rhombohedral ScCdInO₄ [No. 160] (-2% biaxial strain parallel to (112̄0)) was studied in PBEsol, where its a equals 3.463 Å, its c lattice constant equals 26.79 Å, its ρ equals 5.887 g cm⁻³, its average nearest-neighbor distance equals 2.095 Å, its shortest O nearest-neighbour distance equals 2.042 Å and its longest O–neighbour distance in the first coordination sphere equals 2.293 Å. orthorhombic ordered InAs₀.₅Sb₀.₅ [No. 31] was studied in LDA (remark: doubtful: it includes the strain energy of another functional's geometry), where its configurational energy (P3m1 ordering taken as zero) equals -7.358 meV/atom. Within PBE, rhombohedral HfSSe [No. 160] (+1% strain applied along the [11̄00] axis) is found to have a c lattice constant of 18.29 Å, a ρ of 6.434 g cm⁻³, an average nearest-neighbor distance of 2.601 Å, a shortest Hf nearest-neighbour distance of 2.551 Å, a longest Hf–neighbour distance in the first coordination sphere of 2.705 Å and a strain averaged over the two transverse directions of -0.210 %. Within optB86b-vdW, trigonal ordered TiMoSe₀.₅Te₃.₅ [No. 156] (-0.8% biaxial strain parallel to (0001)) is found to have a computed bandgap of 0.00 eV.